Simulation summary

Calculations on BaNiF4 (barium nickel tetrafluoride) in Cmc21 with r²SCAN, at 0 K, by one route yield a spontaneous electric polarisation (Ps) of 7.1 μC cm⁻². In the lab, it shows a spontaneous polarisation of 6.7 μC/cm².

Calculations on SrFe2O4 in Cm with r²SCAN, at 0 K, by one route yield a spontaneous electric polarisation (Ps) of 8.5 μC cm⁻².